Computed values

Within r2SCAN+rVV10, imidazole adsorbed on bare TiN(100) (coverage 0.86 × 10¹⁴ cm⁻², molecular state) is found to have a shortest interfacial N-Ti bond, adsorbate N to substrate Ti of 2.25 Å.